Computed values

the Ca-Pt-Zn compound Ca2Pt2Zn3 [C2/m] was studied in DFT (r2SCAN), where its compression modulus equals 68 GPa.

Within DFT (r2SCAN), the Ca-Nb-Al compound CaNb2Al4 [I4/mmm] is found to have a compression modulus of 101 GPa.

Cu2ZrTeSe2 [C2/m] was studied in DFT (r2SCAN), where its compression modulus equals 55 GPa.

Within r2SCAN+rVV10, TaNbCTe2 [P3m1] is found to have a compression modulus of 63 GPa.

the Pd-Au-Ga compound PdAu2Ga3 [Pmc2_1] was studied in DFT (r2SCAN), where its compression modulus equals 118 GPa.

Within DFT (r2SCAN), Co8Si (cobalt silicide) [I4/mmm] is found to have a compression modulus of 203 GPa.

HfZrNi2Cu2Al2 [P-4m2] was studied in DFT (r2SCAN), where its compression modulus equals 157 GPa.

Within r2SCAN+rVV10, the Ca-La-Bi compound Ca2La3Bi3 [P6_3/mcm] is found to have a compression modulus of 47 GPa.